Q: What does PET-OMat-S (machine-learned potential) give for a neutral cadmium vacancy (site 3 of 6) in ordered CdSe₀.₅Te₀.₅ in Pmm2 (supercell size: 24 atoms, reference: pure elements) (remark: doubtful: the cell, or its vacuum, may be too small for this result)?
A: The formation energy E_f is 2.3 eV.

Task: estimate the DFT (r2SCAN) result for a neutral niobium vacancy in Nb-Fe-Co compound NbFeCo₄ in F-43m (supercell size: 24 atoms, reference: pure elements).
Answer: formation energy E_f 2.9 eV

Q: What does DFT (r2SCAN) give for a neutral Mg vacancy in MgZn2Se3 in I-4m2 (30-atom cell, from the pure elements)?
A: The formation energy E_f is 5.1 eV.

Q: What does DFT (r2SCAN) give for a neutral iodine vacancy (site 1 of 2) in Na₂TlBiI₆ (sodium thallium bismuth iodide) in R3 (supercell size: 30 atoms, reference: pure elements)?
A: The formation energy E_f is 2.2 eV.

Task: estimate the DFT (r2SCAN) result for a neutral hafnium vacancy in HfTaSe (hafnium tantalum selenide) in P4/nmm (supercell size: 24 atoms, reference: pure elements) (remark: doubtful: it includes the strain energy of another functional's geometry).
Answer: formation energy E_f 2.5 eV

Task: estimate the hybrid DFT (HSE06) result for neutral arsenic on the indium site (site 3 of 5) in ordered In₀.₈₇₅Al₀.₁₂₅As in Pmm2 (supercell size: 32 atoms, reference: pure elements) (remark: doubtful: it includes the strain energy of another functional's geometry).
Answer: formation energy E_f 2.1 eV

Q: What does MS-PBEl give for neutral tantalum on the palladium site (site 3 of 4) in Mg-Ta-Pd compound MgTa₂Pd₉ in P4/mmm (supercell size: 24 atoms, reference: pure elements) (remark: doubtful: it includes the strain energy of another functional's geometry)?
A: The formation energy E_f is 1.1 eV.

Q: What does hybrid DFT (HSE06) give for a neutral germanium vacancy in La₅Co₂Ge (lanthanum cobalt germanide) in Fmmm (supercell size: 32 atoms, reference: pure elements) (remark: doubtful: it includes the strain energy of another functional's geometry)?
A: The formation energy E_f is 2.4 eV.

Task: estimate the rev-vdW-DF2 result for a neutral H interstitial in PdCu3 in P63/mmc (24-atom cell, Pd-rich) (remark: doubtful: it includes the strain energy of another functional's geometry).
Answer: formation energy E_f 0.4 eV

Q: What does MACE-MPA-0 (machine-learned potential) give for neutral silver on the lanthanum site in La₂Rh₄AgAs₃ (lanthanum rhodium silver arsenide) in P-4m2 (supercell size: 30 atoms, reference: pure elements)?
A: The formation energy E_f is 3.2 eV.

Q: What does hybrid DFT (HSE06) give for the neutral barium self-interstitial in Ba₄SrSn₃O₁₂ (barium strontium tin oxide) in Im-3m (supercell size: 40 atoms, reference: pure elements) (remark: doubtful: it includes the strain energy of another functional's geometry)?
A: The formation energy E_f is -1.5 eV.

Q: What does DFT (LDA) give for a neutral oxygen vacancy in MgYSc₂O (magnesium yttrium scandium oxide) in P4/mmm (supercell size: 30 atoms, reference: pure elements) (remark: doubtful: it includes the strain energy of another functional's geometry)?
A: The formation energy E_f is 7.2 eV.

Task: estimate the r²SCAN-L result for a neutral Pd interstitial in Pd6S in P-31c (42-atom cell, Pd-rich) (remark: doubtful: it includes the strain energy of another functional's geometry).
Answer: formation energy E_f 3.2 eV

Q: What does rMS-RPBEl give for a neutral molybdenum vacancy (next to 5 Ge and 5 Si) in Ge₄Mo₃Si₂ in C2/m (supercell size: 27 atoms, reference: pure elements) (remark: doubtful: it includes the strain energy of another functional's geometry)?
A: The formation energy E_f is 3.2 eV.

Q: What does DFT (r2SCAN) give for neutral lanthanum on the yttrium site in LaO₂SbY in I4mm (supercell size: 25 atoms, reference: pure elements)?
A: The formation energy E_f is 0.0 eV.

Task: estimate the DFT (PBEsol) result for a neutral yttrium vacancy in Y-Pt-Zn compound YPt₂Zn in P4/mmm (supercell size: 32 atoms, reference: pure elements).
Answer: formation energy E_f 4.0 eV